First-principles data

At the r2SCAN level, a (170)-oriented orthorhombic Ca-Rh-Sn compound CaRhSn2 surface (Cmcm, No. 63) shows a work function of 3.39 eV.
According to LDA, rock-salt TaC (Fm-3m) has a density of 14.91 g/cm³, an energy above competing phases of -24 meV/atom and a states at Fermi level of 0.31 per eV per atom. In the lab, it shows a density of 14800 kg/m³ (rock salt).
According to HSE06, monoclinic TbAlSi2O7 (P21/c, No. 14) (remark: 4f levels left out) has a theoretical least direct gap of 7.29 eV.
At the r2SCAN level, orthorhombic U-Ti-Tc compound UTi3Tc4 (Pmmm, No. 47) shows an energy of formation of -0.47 eV/atom.